[r²SCAN] La2MgAl (Fm-3m): K0 = 42 GPa
[r2SCAN+rVV10] Rb₂Li₂ZrTe₄ (#21): K0 = 16 GPa
[r²SCAN] Ba₄GaGe₃ (#25): K0 = 30 GPa
[r2SCAN+rVV10] C5H7ClNO4PZn (P21/c): K0 = 22 GPa
[r²SCAN] Mg₃₁ZnO₃₂ (#221): K0 = 168 GPa
[r2SCAN+rVV10] La₅BiSb₄ (#166): K0 = 56 GPa
[r²SCAN] Cu₈Ga (#139): K0 = 157 GPa
[r²SCAN] CePtGa (#62): K0 = 101 GPa